Simulation summary

ωB97M-V//r²SCAN+rVV10 predicts that the reaction O-H* + SiMe3(NMe2) → O-SiMe2(NMe2)* + CH4 (first ligand exchange) on SiO2(101) surface (α-cristobalite) bearing 4.9 OH/nm² as single silanols (surface supercell of 1.63 nm²) (remark: r2SCAN+rVV10 missed its lab check on barriers; a higher saddle may lie on the way) has an activation barrier (from the adsorbed state) of 2.06 eV, a transition-state energy (relative to the separated reactants) of 1.13 eV and a reverse barrier (from the adsorbed products) of 3.12 eV.